Calculations on the gas-phase reaction Si(SiCl3)(OMe)3 → Si(OMe)3 + SiCl3 with PBE0-D3(BJ) yield a DH_298 (bond dissociation enthalpy) of 332.4 kJ mol⁻¹ and an entropy of reaction, ΔS_rxn (T = 298 K, P = 1 bar) of 190 J/(mol K).

With ωB97M-V//PBE0-D3(BJ), we obtain for the gas-phase reaction BMe2(OMe) → BMe2 + OMe (remark: not checked against measurements) a DH_298 (bond dissociation enthalpy) of 570.2 kJ mol⁻¹, a reaction free energy at 298 K and 1 bar of 517 kJ mol⁻¹, a reaction free energy at 500 K and 1 bar of 480 kJ mol⁻¹ and a reaction free energy at 700 K and 1 bar of 443 kJ mol⁻¹.

Calculations on the gas-phase reaction RhCp(CO)(OH2) → RhCp(CO) + H2O with ωB97M(2)//PBE0-D3(BJ) (remark: not checked against measurements; a ground state's spin is unsure) yield a DH_298 (bond dissociation enthalpy) of 81.3 kJ mol⁻¹.

Calculations on the gas-phase reaction Cu(nacnac)(vtms) → Cu(nacnac) + SiMe3(vinyl) (nacnac: N,N'-dimethyl-2,4-pentanediiminato, vtms: vinyltrimethylsilane) with ωB97M-V//PBE0-D3(BJ) (remark: this method missed its lab check) yield a DH_298 (bond dissociation enthalpy) of 134.8 kJ mol⁻¹, a reaction free energy at 298 K and 1 bar of 77 kJ mol⁻¹, a reaction free energy at 500 K and 1 bar of 36 kJ mol⁻¹ and a reaction free energy at 700 K and 1 bar of -5 kJ mol⁻¹.

Calculations on the gas-phase reaction ReCp(CO)2(thf) → ReCp(CO)(thf) + CO (thf: tetrahydrofuran) with PBE0-D3(BJ) (remark: not checked against measurements) yield a DH_298 (bond dissociation enthalpy) of 272.2 kJ mol⁻¹ and an entropy of reaction, ΔS_rxn (T = 298 K, P = 1 bar) of 157 J/(mol K).

With PBE0-D3(BJ), we obtain for the gas-phase reaction SnI3 → SnI2 + I a DH_298 (bond dissociation enthalpy) of 111.4 kJ mol⁻¹ and an entropy of reaction, ΔS_rxn (T = 298 K, P = 1 bar) of 124 J/(mol K).

Calculations on the gas-phase reaction GaF3(py) → GaF3 + pyridine (py: pyridine) with PBE0-D3(BJ) (remark: this method missed its lab check) yield a DH_298 (bond dissociation enthalpy) of 165.5 kJ mol⁻¹ and an entropy of reaction, ΔS_rxn (T = 298 K, P = 1 bar) of 150 J/(mol K).

Calculations on the gas-phase reaction ZrCl4(NCMe) → ZrCl4 + MeCN (NCMe: acetonitrile) with PBE0-D3(BJ) (remark: not checked against measurements) yield a DH_298 (bond dissociation enthalpy) of 65.6 kJ mol⁻¹ and an entropy of reaction, ΔS_rxn (T = 298 K, P = 1 bar) of 133 J/(mol K).

With ωB97M(2)//PBE0-D3(BJ), we obtain for the gas-phase reaction Ga(dmap)3 → Ga(dmap)2 + dmap (dmap: 1-dimethylamino-2-propoxo) (remark: not checked against measurements) a DH_298 (bond dissociation enthalpy) of 406.8 kJ mol⁻¹.

With r²SCAN-D4//PBE0-D3(BJ), we obtain for the gas-phase reaction TaI3 → TaI2 + I (remark: a ground state's spin is unsure) a DH_298 (bond dissociation enthalpy) of 321.3 kJ mol⁻¹.

Calculations on the gas-phase reaction SnH2(NMe3) → SnH2 + NMe3 with ωB97M-V//PBE0-D3(BJ) (remark: not checked against measurements) yield a DH_298 (bond dissociation enthalpy) of 102.2 kJ mol⁻¹, a reaction free energy at 298 K and 1 bar of 59 kJ mol⁻¹, a reaction free energy at 500 K and 1 bar of 29 kJ mol⁻¹ and a reaction free energy at 700 K and 1 bar of 1 kJ mol⁻¹.

With r²SCAN-D4//PBE0-D3(BJ), we obtain for the gas-phase reaction WF(OH)5 → WF(OH)4 + OH (remark: not checked against measurements) a DH_298 (bond dissociation enthalpy) of 359.8 kJ mol⁻¹.

With CCSD(T)//PBE0-D3(BJ), we obtain for the gas-phase reaction BMe2(iBu) → BMe2 + iBu (remark: not checked against measurements) a DH_298 (bond dissociation enthalpy) of 420.1 kJ mol⁻¹.

With ωB97M(2)//PBE0-D3(BJ), we obtain for the gas-phase reaction ZrH(NMe2)3 → Zr(NMe2)3 + H (remark: not checked against measurements) a DH_298 (bond dissociation enthalpy) of 324.1 kJ mol⁻¹.

Calculations on the gas-phase reaction W(CO)5(PF3) → W(CO)5 + PF3 with ωB97M-V//PBE0-D3(BJ) (remark: this method missed its lab check) yield a DH_298 (bond dissociation enthalpy) of 181.5 kJ mol⁻¹, a reaction free energy at 298 K and 1 bar of 136 kJ mol⁻¹, a reaction free energy at 500 K and 1 bar of 103 kJ mol⁻¹ and a reaction free energy at 700 K and 1 bar of 70 kJ mol⁻¹.

Calculations on the gas-phase reaction SbCl2(OEt) → SbCl2 + OEt with ωB97M(2)//PBE0-D3(BJ) (remark: not checked against measurements) yield a DH_298 (bond dissociation enthalpy) of 313.8 kJ mol⁻¹.